First-principles data

r2SCAN+rVV10 run on AgGe2As3 (No. 9) finished: elongation of the equilibrium shape = 1.01, flatness of the equilibrium shape = 1.15, share of the equilibrium shape on its main form of face = 30 %, mean surface energy of the equilibrium shape = 0.647 J/m², formation energy of a 5 nm particle = 0.157 eV per atom, sphericity of the equilibrium shape = 0.94
r2SCAN+rVV10 run on LaIn5 (Cmmm) finished: mean surface energy of the equilibrium shape = 0.71 J/m², flatness of the equilibrium shape = 1.036, elongation of the equilibrium shape = 1.04, sphericity of the equilibrium shape = 0.94, formation energy of a 5 nm particle = -0.220 eV per atom
r²SCAN run on La5Mn5O16 (No. 1) finished: net magnetic moment = 0.69 μB per atom
r²SCAN run on GdCuAl (No. 189) finished: calculated band gap = 0.00 eV